First-principles data

Q: What does r2SCAN+rVV10 give for MoIn26SnP26 (F-43m)?
A: The magnetization M is 0.00 μB/atom.

Q: What does derived from a search for surface states (r2SCAN+rVV10) give for AlBe2AgTe4 (I-4)?
A: The surface-to-bulk band gap ratio (semilocal DFT) is 79 %.

Task: estimate the r2SCAN+rVV10 result for Sc10Cu4Tl5S20 (P-1).
Answer: calculated band gap 0.00 eV

Task: estimate the r2SCAN+rVV10 result for AgThNaPo3 (Pnma) (no spin).
Answer: ΔEf -0.77 eV/atom

Task: estimate the DFT-HSE06 result for ZnAgTlSiS4 (I-4).
Answer: calculated smallest direct gap 3.40 eV

Task: estimate the DFT-r2SCAN result for CuNi2Co3 (P4/mmm).
Answer: ΔEf 0.02 eV/atom

Task: estimate the r2SCAN+D4 result for FrLi3Al8Sb4Te8 (I-4m2).
Answer: shear elastic modulus 19 GPa and Young's modulus of elasticity 49 GPa

Q: What does DFT-r2SCAN give for the (211) face of SnZn2SiP4 (I-4)?
A: The surface formation energy is 0.94 J/m2.